{"formula": "amorphous indium zinc oxide with an atomic In:Zn ratio of 1:2", "case": "O atom (bonded to 1 In and 3 Zn; 3.37 Å from the defect) at an O vacancy holding one H (charge +1; as H on metal; the missing O was bonded to 1 In and 3 Zn; nearest metals Zn at 1.9 Å, Zn at 2.0 Å, In at 2.3 Å, Zn at 2.6 Å and Zn at 3.4 Å)", "xc": "LAK on r2SCAN geometries", "remark": "such values missed their lab check; a learned potential made the glass", "NQCC C_Q for ¹⁷O [MHz]": -1.73}
{"formula": "amorphous In-Ga-Zn oxide (In:Ga:Zn = 2:1:3)", "case": "O atom (bonded to 4 In at 2.11 to 2.22 Å), defect-free, quenched sample 7", "xc": "HSE06 on r2SCAN geometries", "remark": "such values missed their lab check; a learned potential made the glass", "NQCC C_Q for ¹⁷O [MHz]": 2.40}
{"formula": "amorphous gallium zinc oxide with an atomic Ga:Zn ratio of 2:1", "case": "O atom (bonded to 2 Ga and 1 Zn at 1.85 to 1.91 Å), melt-quench model no. 6, without defects", "xc": "r²SCAN", "remark": "such values missed their lab check; a learned potential made the glass", "NQCC C_Q for ¹⁷O [MHz]": 5.44, "quadrupolar asymmetry parameter η_Q": 0.07}
{"formula": "non-crystalline In–Ga–Zn oxide with [In]:[Ga]:[Zn] = 1:2:1", "case": "O atom (bonded to 1 In and 2 Ga; 2.58 Å from the defect) at an O vacancy with one H 2.3 Å away (charge -1; as H on metal; the missing O was bonded to 1 In, 2 Ga and 1 Zn; the metals nearest to the vacant site are Ga at 1.6 Å, In at 1.7 Å, Ga at 2.5 Å, Zn at 2.6 Å and In at 3.7 Å)", "xc": "LAK on r2SCAN geometries", "remark": "such values missed their lab check; a learned potential made the glass; metals trap two of the electrons, and in HSE06 such forms are almost never as stable as charge +1", "NQCC C_Q for ¹⁷O [MHz]": 5.28}